Computed values

1. Sr5CaAg4Zn2 [C2/m], at 4 GPa: hybrid DFT (HSE06) calculated band gap Eg 0.0 eV
2. 211 MAX phase Ta2AlC, (11-20) in-plane biaxial strain of -2%: DFT-LDA calculated band gap Eg 0.0 eV; vs measured: unstrained Ta2AlC (211 MAX phase, P63/mmc): band gap = 0 eV (a metal, no gap)
3. wurtzite beryllium sulphide, (11-20) in-plane biaxial strain of -0.75%: SCAN0 calculated band gap Eg 5.5 eV; vs measured: unstrained BeS (F-43m): band gap = 5.5 eV
4. strontium magnesium arsenide (Sr3Mg2As4) [C2/m, #12]: GAM calculated band gap Eg 0.0 eV
5. SrZn2PbTeSe3 [Pm]: hybrid DFT (HSE06) calculated band gap Eg 1.9 eV
6. TlAlPAs [P3m1, #156], in the unit cell of InAlPAs: hybrid DFT (HSE06) calculated band gap Eg 0.7 eV
7. lithium cadmium indium selenide (LiCdInSe3) [Cm, #8]: hybrid DFT (HSE06) calculated band gap Eg 2.0 eV
8. palladium silicide (Pd3Si2) [R-3m, #166]: WC calculated band gap Eg 0.0 eV
9. Ca2Au intermetallic [Cmce, #64], -1% [100] uniaxial strain: hybrid DFT (HSE06) calculated band gap Eg 0.0 eV
10. irarsite (IrAsS) [P213, #198]: DFT-LDA calculated band gap Eg 1.5 eV
11. cadmium germanide (CdGe2) [R-3m, #166]: mBEEF calculated band gap Eg 0.0 eV
12. Be2Nb intermetallic [P6/mmm, #191]: DFT-LDA calculated band gap Eg 0.0 eV; vs measured: Be2Nb (cubic, Fd-3m): band gap = 0 eV (a metal, no gap)